* cubic Cr1 Fe3 S4 (space group P$\bar{4}$3m, cubic): GGA-PBEsol density 4.473 g/cm³, mean distance to the nearest neighbour 2.163 Å, lattice constant a 5.054 Å, mean distance from the S site to its 4 nearest neighbours 2.172 Å
* trigonal Pt2 Si4 Ti3 (space group P3m1, trigonal): PET-OMat-S (machine-learned potential) elastic constant C44 78.96 GPa, Poisson's ratio (Hill average) 0.384, longitudinal speed of sound in a polycrystal 4.752 km/s, transverse speed of sound in a polycrystal 2.064 km/s, elastic Debye temperature 271.8 K
* SrPb4Se4S (space group Immm), -3% biaxial strain in the (100) plane: GGA-PBEsol hole mass (harmonic mean over directions) 0.167 m_e, energy relative to the unstrained cell 17.19 meV/atom, mean in-plane stress, positive in tension -3.358 GPa
* tetragonal Mo1 Ni2 Ta1 Ti2 (space group P4mm, tetragonal): HSE lowest optical phonon at the zone centre (negative if imaginary) -43.71 cm⁻¹